compound	space group	system	functional	remark	result
AuLaO2	P6_3/mmc	-	PET-MAD-S 1.6+D3(BJ) (machine-learned potential)	-	volume 19.1 Å³/atom
CuPd2V	P4/mmm	-	vdW-DF3-opt1	without LO-TO splitting	highest zone-center phonon 265 cm-1
AsNiZn	P4/nmm	-	DFT-r2SCAN	-	volume 14.3 Å³/atom
GaRh2V	P4/mmm	-	DFT-PBEsol	-	elastic constant C13 187.1 GPa; elastic constant C33 314.9 GPa; elastic constant C44 129.8 GPa; Drude plasma energy (mean over directions) 5.735 eV; Drude plasma energy (in the basal plane) 5.421 eV; Drude plasma energy (along c) 6.317 eV
Cu3NbS3Se	R3m	-	r2SCAN+rVV10	doubtful: it includes the strain energy of another functional's geometry	formation energy -0.71 eV/atom
CGeSi3Sn5	Cm	ε_biax = -1.5% in the (001) plane	PET-OMat-S (machine-learned potential)	-	volume 25.1 Å³/atom
LiAg3HfSe4	P-43m	-	SevenNet-l3i5+D3(BJ) (machine-learned potential)	-	shear modulus (Hill average) 10.16 GPa; Young's modulus (Hill average) 27.58 GPa; elastic constant C11 50.04 GPa; elastic constant C12 23.36 GPa; elastic constant C44 8.46 GPa; Poisson's ratio (Hill average) 0.357
Y2Si2CN6	Immm	-	DFT-PBEsol	-	electron effective mass 0.80 m_e
TiVMoRuN2	C2	-	DFT-r2SCAN	-	density of states within about 0.4 eV of the Fermi level 0.588 states/eV per atom; highest zone-centre vibration of the computed cell 677.4 cm⁻¹; energy of mixing from Ti2MoRuN2 and V2MoRuN2 in the Imm2 structure -6.185 meV/atom
AuFORa	P4/nmm	-	PET-MAD-S 1.6 (machine-learned potential)	doubtful: it relaxed to a cell whose proportions differ from the given one's by over 8%	volume 18.2 Å³/atom
Ca3Nb2O8	C2/m	-	r2SCAN+D3(BJ)-ATM	-	electron effective mass 0.68 m_e
Cr2Ni	Fmmm	-	DFT-PBEsol	-	formation energy 0.04 eV/atom
Ga5P2As2Sb	R3m	at 6 GPa	PET-OMat-S+D3(BJ) (machine-learned potential)	-	lowest optical phonon at the zone centre (negative if imaginary) 31.26 cm⁻¹
Mo3WO6	R3	-	DFT-PBEsol	-	transverse speed of sound in a polycrystal 4.376 km/s; elastic Debye temperature 664.3 K
CuAgGa4As2Te4	C222	-	HISS	-	electron effective mass 0.09 m_e
BaGa3Zn	I-4m2	-	AM05	-	formation energy -0.41 eV/atom